monoclinic I5Rb3Tl2 (space group C2/m), Sr substitutional on Rb (SrRb), 4i site at (0.2, 0, 0.8)
functional: r²SCAN+rVV10 with HSE06 band edges
remark: further charges may be stable
transition level ε(+1/0) measured from the VBM: 3.10 eV
donor ionization energy (+1/0): 0.70 eV

β-As2Te3 (space group R-3m), As vacancy
functional: r²SCAN+rVV10 with HSE06 band edges
transition level ε(+1/-3) measured from the VBM: 0.12 eV
transition level ε(+1/-3) measured down from the CBM: 0.40 eV

ZnGa2GeN4 (space group I-42m), Tm on Zn's site
functional: HSE06
remark: 4f levels left out
transition level ε(+1/0) measured from the VBM: 2.96 eV
donor ionization energy (+1/0): 0.03 eV

orthorhombic As2Ca2Mg (space group Cmc2_1), interstitial Ca (Ca_{i})
functional: DD-RSH-CAM
transition level ε(+2/+1) measured from the VBM: 1.96 eV
transition level ε(+2/+1) measured down from the CBM: 0.13 eV

LaS2 (space group Pnma), F on S's site, site 4c at 0.1 0.25 0.66
functional: HSE06
transition level ε(+1/-1) measured from the VBM: 1.00 eV
transition level ε(+1/-1) measured down from the CBM: 0.30 eV

triclinic Hf3Lu4O12 (space group P-1), vacancy on the O sublattice (VO), 2i site at (0.17, 0.43, 0.57)
functional: DD-RSH-CAM
transition level ε(+2/+1) measured from the VBM: 4.75 eV
transition level ε(+2/+1) measured down from the CBM: 2.68 eV
transition level ε(+1/0) measured from the VBM: 5.06 eV
donor ionization energy (+1/0): 2.38 eV

MgInAlTe4 (space group I-4), interstitial H
functional: HSE06
transition level ε(+1/-1) measured from the VBM: 1.24 eV
transition level ε(+1/-1) measured down from the CBM: 0.94 eV

BiVO4 (space group Pbcn), interstitial V
functional: HSE06
remark: further charges may be stable
transition level ε(+5/+4) measured from the VBM: 1.07 eV
transition level ε(+5/+4) measured down from the CBM: 2.66 eV
transition level ε(+4/+3) measured from the VBM: 1.83 eV
transition level ε(+4/+3) measured down from the CBM: 1.90 eV
transition level ε(+3/+1) measured from the VBM: 2.56 eV
transition level ε(+3/+1) measured down from the CBM: 1.17 eV